| Formula | Space group | Functional | Elastic constant (C11) [GPa] | Elastic constant (C12) [GPa] | Elastic constant (C44) [GPa] |
|---|---|---|---|---|---|
| Ca3PI3 | I4_132 | r²SCAN+rVV10 | 59.6 | 11.6 | 16.8 |